Computed values

FeNiSi4 [R-3m]; PET-OMat-S (machine-learned potential); wavenumber of the lowest-lying optical phonon at the Brillouin zone centre (negative if imaginary) 93.73 cm^-1
tetragonal intermetallic TiCu2Al [P4/mmm]; EAM (force field); wavenumber of the lowest-lying optical phonon at the Brillouin zone centre (negative if imaginary) 89.04 cm^-1
Ba2HfPbO6 [P4/mmm]; SevenNet-0 (machine-learned potential); wavenumber of the lowest-lying optical phonon at the Brillouin zone centre (negative if imaginary) -47.26 cm^-1
monoclinic Hg4SSeTe2 [P2/m]; MACE-MPA-0 (machine-learned potential); wavenumber of the lowest-lying optical phonon at the Brillouin zone centre (negative if imaginary) -99.60 cm^-1
TiW [Pm-3m], +2.4% uniaxial strain along [111]; DFT (PBEsol); wavenumber of the lowest-lying optical phonon at the Brillouin zone centre (negative if imaginary) 240.5 cm^-1
hexagonal yttrium zinc carbide YZn3C2 [P6/mmm]; WC; wavenumber of the lowest-lying optical phonon at the Brillouin zone centre (negative if imaginary) -199.1 cm^-1
gallium arsenide GaAs, +4.5% shear strain between [110] and [001]; Tersoff (force field); wavenumber of the lowest-lying optical phonon at the Brillouin zone centre (negative if imaginary) 347.1 cm^-1
Co3Cu3Sn2 [R-3m]; SevenNet-l3i5 (machine-learned potential); wavenumber of the lowest-lying optical phonon at the Brillouin zone centre (negative if imaginary) 25.96 cm^-1
monoclinic lead germanide Pb3Ge5 [Pm]; DFT (PBE); wavenumber of the lowest-lying optical phonon at the Brillouin zone centre (negative if imaginary) 23.05 cm^-1
molybdenum tungsten telluride MoWTe4, isolated sheet, -0.75% biaxial strain in its plane; PET-MAD-S 1.6 (machine-learned potential); wavenumber of the lowest-lying optical phonon at the Brillouin zone centre (negative if imaginary) 59.03 cm^-1
rhombohedral yttrium aluminum oxide Y3AlO6 [R3]; SevenNet-0 (machine-learned potential); wavenumber of the lowest-lying optical phonon at the Brillouin zone centre (negative if imaginary) 151.7 cm^-1
Cd3MgS2Se2 [P3m1]; RPBE; wavenumber of the lowest-lying optical phonon at the Brillouin zone centre (negative if imaginary) 30.89 cm^-1
rhombohedral intermetallic Ni3Cu3Al2 [R-3m]; DFT (PBE); wavenumber of the lowest-lying optical phonon at the Brillouin zone centre (negative if imaginary) 97.23 cm^-1
tetragonal intermetallic Ru2Ir2Cu3Al7 [P4mm]; PET-OMAD-S (machine-learned potential); wavenumber of the lowest-lying optical phonon at the Brillouin zone centre (negative if imaginary) 51.30 cm^-1
cubic intermetallic NbCoSn [F-43m], +1.5% biaxial strain in the (001) plane; DFT (PBEsol); wavenumber of the lowest-lying optical phonon at the Brillouin zone centre (negative if imaginary) 197.5 cm^-1
t-Te, +0.75% uniaxial strain along [11-20]; DFT-LDA; wavenumber of the lowest-lying optical phonon at the Brillouin zone centre (negative if imaginary) 79.16 cm^-1